[r2SCAN+rVV10] CdCoS2 (R-3m) (remark: the magnetic order is undecided): magnetic moment = 0.00 Bohr magnetons per atom
[r2SCAN+rVV10] MgHgSn2As4 (I-4): atomic volume = 27.7 Å³ per atom
[r2SCAN+rVV10] LiTcO2F4 (P-42_1m): hole self-trapping energy = 1.37 eV, depth of the hole polaron level = 2.94 eV
[r2SCAN+rVV10] CaIr2B2 (Fddd), (011) surface: electron work function = 3.37 eV
[r2SCAN meta-GGA] Mg3BeGa8Te16 (P-4): rigidity modulus = 19 GPa, elastic modulus = 47 GPa
[r2SCAN+rVV10] (110) Ba3AlO3NH2 surface (Fmm2) (remark: a learned potential puts a cut that couldn't be used 0.07 J/m² lower): ionization potential (semilocal DFT) = 4.32 eV, E_vac − E_CBM (semilocal DFT) = 0.69 eV
[r2SCAN meta-GGA] (001) Y5Se2S5 surface (C2/m) (remark: on the YS side of (001), N next to Y, H to S): r²SCAN barrier height Eb for dissociative chemisorption of gaseous NH3 = 0.33 eV, kinetic barrier to dissociation of surface-bound NH3 with the r2SCAN meta-GGA = 1.57 eV, ETS for NH3 dissociation in r2SCAN = 0.33 eV, dissociative chemisorption energy of NH3 with fragments on neighbouring sites at the r²SCAN level = -0.12 eV
[r2SCAN meta-GGA] (10-1) Ni5Si4 surface (P2_1/m), without spin polarization: γ_surf = 1.88 J/m^2
[RPA, on RPBE's structures] (100) Zr4CN3 surface (Pm-3m), sites: 1: RPA adsorption energy of H = -0.11 eV
[the study of a defect (r2SCAN, against HSE06's band edges, with one trapped carrier's self-interaction removed)] ZnBeS2 (Pca2_1), S-site P (PS): E_form (mid-gap Fermi level, growth conditions favoring the defect) = 0.60 eV
[r2SCAN+rVV10] (0001) AgIn(CO3)2 surface (R-3): ionisation energy = 5.36 eV
[r2SCAN+rVV10] skutterudite Sn3Ir2Se3 (R-3): rigidity modulus = 62 GPa, elastic modulus = 156 GPa
[r2SCAN+rVV10] Cu4ScO5 (I4/m): atomic volume = 9.7 Å³ per atom
[r2SCAN meta-GGA] (10-11) Cs4PbMg3I12 surface (R-3m) (remark: perhaps lowered by a distortion): γ_surf = 0.12 J/m^2
[r2SCAN meta-GGA] BiAsO3 (I4_1md): atomic volume = 17.2 Å³ per atom
[r2SCAN meta-GGA] (0001) TiTaAuN surface (R-3m): electron work function = 4.20 eV
[HSE06 hybrid DFT] Cu2Mg2PH4Cl7 (Pc): theoretical smallest valence-to-conduction band separation at the same k-point = 4.07 eV
[r2SCAN meta-GGA] Ti4Au4C3 (R-3m): theoretical bandgap = 0.00 eV
[r2SCAN meta-GGA] Au2Cd3 (P-3m1): incompressibility = 85 GPa
[r2SCAN+rVV10] (010) NaSbSe2 surface (C2/c): γ_surf = 0.34 J/m^2
[r2SCAN meta-GGA] Mn9Pt2B8 (Immm): theoretical bandgap = 0.00 eV
[r2SCAN meta-GGA] TiTcSi (P-62m): density ρ = 6.78 g/cm^3, signed distance to the hull of all other phases (positive above) = -234 meV per atom, cohesive energy (E_coh) = 6.10 eV atom⁻¹, electronic DOS g(EF) = 0.26 per eV per atom
[r2SCAN meta-GGA] (010) ZrS surface (C2/m): γ_surf = 0.76 J/m^2
[r2SCAN+D4] Sb2Te3 (Pmma): ΔEf = -0.10 eV atom⁻¹ [measured: Sb2Te3 (rhombohedral, R-3m): formation enthalpy -56.5 kJ/mol, or -0.117 eV/atom (298 K)]